Simulation summary

1. PdSe2 [Pbca], -1% uniaxial strain along [100]: GGA-PBEsol longest center-to-vertex distance in the Pd coordination polyhedron 2.584 Å, strain averaged over the two transverse directions 0.445 %
2. MnP-type PdSi, -2.4% uniaxial strain along [001]: r²SCAN longest center-to-vertex distance in the Pd coordination polyhedron 2.884 Å, strain averaged over the two transverse directions 1.014 %
3. orthorhombic PdAg₅ intermetallic [Cmmm, #65]: r²SCAN longest center-to-vertex distance in the Pd coordination polyhedron 2.887 Å
4. orthorhombic Pd₂B (palladium boride) [Pnnm, #58], +2% uniaxial strain along [001]: r²SCAN longest center-to-vertex distance in the Pd coordination polyhedron 2.124 Å, strain averaged over the two transverse directions -0.659 %
5. orthorhombic YPd intermetallic [Cmcm, #63]: r²SCAN longest center-to-vertex distance in the Pd coordination polyhedron 2.999 Å
6. monoclinic V₂Pd₈NiRu intermetallic [C2/m, #12], +0.8% uniaxial strain along [010]: r²SCAN longest center-to-vertex distance in the Pd coordination polyhedron 2.789 Å, strain averaged over the two transverse directions -0.271 %
7. orthorhombic PdNi₂AgSn₂ intermetallic [Cmmm, #65]: r²SCAN longest center-to-vertex distance in the Pd coordination polyhedron 2.740 Å
8. LaY3Pd4O10 [Pm], -1.2% biaxial strain in the (001) plane: r²SCAN longest center-to-vertex distance in the Pd coordination polyhedron 2.054 Å, out-of-plane strain normal to (001) 1.439 %